Simulation summary

Task: estimate the DD-RSH-CAM result for interstitial H in Ga7AlP8 (F-43m).
Answer: (1+/1-) thermodynamic transition level above the valence band edge 1.26 eV and (1+/1-) thermodynamic transition level below the conduction band edge 1.07 eV

Q: What does r2SCAN+rVV10 give for α-vanadium(V) oxide(001) (outermost layer O, subsurface V)?
A: The direction-averaged surface stress (tensile positive) is 0.9 N/m.

Q: What does r2SCAN+rVV10 with HSE06 band edges give for an iron interstitial (Fe_i) in galena (lead(II) sulfide) (growth conditions giving the lowest defect formation energy) (remark: further charges may be stable)?
A: The defect formation energy E^f for a mid-gap Fermi level is 1.49 eV.

Task: estimate the r2SCAN with HSE06 band edges result for an antimony atom occupying a tin lattice site (Sb_Sn) in Cu2CdSnSe2S2 (C2).
Answer: unpaired electron count at charge +1 0.00 and unpaired electron count at charge 0 1

Task: estimate the hybrid DFT (HSE06) result for a Dy dopant on a Cu site in CuGa₂AsSe₂ (I4̄m2, #119) (remark: further charges may be stable; 4f levels left out).
Answer: (2+/1+) thermodynamic transition level above the valence band edge 0.85 eV, (2+/1+) thermodynamic transition level below the conduction band edge 0.03 eV, (1+/0) thermodynamic transition level above the valence band edge 0.89 eV and (1+/0) thermodynamic transition level below the conduction band edge 0.00 eV

Task: estimate the r2SCAN+rVV10 result for YBiCl6 (yttrium bismuth chloride) (C2).
Answer: ΔH_f -1.94 eV/atom

Q: What does r2SCAN+U give for the (11-20) surface of LaCrO3 (R-3c) (ending in 2 O over O)?
A: The energy of occupied surface states above the valence band maximum is 0.13 eV, the empty surface state depth below E_C is 0.55 eV and the direction-averaged surface stress (tensile positive) is 1.2 N/m.

Q: What does DFT (r2SCAN) give for the (130) surface of Sc7AsS5 (Cmcm) (ending in ScAs (out of Sc3As) over 2 Sc (out of Sc3As) and 2 S)?
A: The surface energy per unit area is 0.76 J/m2.